Calculated properties

GGA-PBE gives HgCd$_2$S$_2$Se (P3m1, trigonal) a frequency of the lowest Γ-point optical mode (negative values denote imaginary frequencies) of 27.61 cm^-1.
PET-MAD-S 1.6 (machine-learned potential) gives ordered Ge$_{0.625}$Si$_{0.375}$ (P3m1, trigonal) (+3.6% [1$\bar{1}$00] uniaxial strain, lateral dimensions fixed) a frequency of the lowest Γ-point optical mode (negative values denote imaginary frequencies) of 53.95 cm^-1.